Computed values

| Compound | Case | Method | Remark | Theoretical zone-center energy gap in a periodic sheet of 68 atoms [eV] |
|---|---|---|---|---|
| single Si atom on free-standing 1L h-BN with a four-atom vacancy of one B plus its three first neighbours | at the transition state for passing through | HSE06-D3(BJ) on r2SCAN+rVV10 geometries | bonds of the sheet break open | 2.30 |